Rb2TcOF4 in Immm
functional: r²SCAN
theoretical band gap: 2.22 eV